DFT-r2SCAN gives Er2MoO6 in C2/c a field gradient Vzz (Mo) of 9.41 ×10²¹ V/m², a field gradient's asymmetry (Mo) of 0.91, a quadrupole coupling size (Mo) of 5.00 MHz and a highest NQR line (Mo) of 1.34 MHz.

DFT-r2SCAN gives RbLi(NO3)2 in C2/c a nearest neighbours (N–O) of 1.24 Å, a nearest neighbours (Li–O) of 1.97 Å and a nearest neighbours (Rb–O) of 2.93 Å.

r²SCAN shifted to the HSE06 gap gives KMgP3O9 in P-6c2 an onset of direct absorption at 1 per μm of 8.49 eV, a theoretical onset above band gap of 1.48 eV, an onset of direct absorption at 10 per μm of 9.22 eV, a direct absorption at 589 nm of 0.00 per μm and an efficiency of an ideal solar cell 0.5 μm thick by direct absorption of 0.0 %.

DFT-r2SCAN gives Mg4ZnGa2 in R-3m a states at the Fermi level of 0.36 per eV per atom.